Computed values

Y3Ni2In3 (P-62m) by r2SCAN => interband ε2 at 0.5 eV 61, interband ε2 at 0.75 eV 38, interband ε2 at 1 eV 39, interband ε2 at 1.25 eV 27, interband ε2 at 1.5 eV 24, interband ε2 at 2 eV 16
Mg₂ScCr₃S₈ (R3̄m, No. 166) by HSE06 => calculated direct gap Eg^dir 2.89 eV
Sc₄CoCu₂ (Cmmm, No. 65) by r2SCAN => Sc 3d partial density of states at the Fermi level per eV per Sc atom 0.50, Co 3d partial density of states at the Fermi level per eV per Co atom 0.17, Cu 3d partial density of states at the Fermi level per eV per Cu atom 0.076
Rh2AuAl3 (P4/mmm) by r2SCAN => plasma frequency 5.62 eV, root-mean-square Fermi velocity 8.10 ×10⁵ m/s, product of resistivity and mean free path 13.6 ×10⁻¹⁶ Ω m², smallest intraband plasma frequency 5.44 eV, largest principal value of ωp 5.95 eV, best-axis ρλ 12.4 ×10⁻¹⁶ Ω m²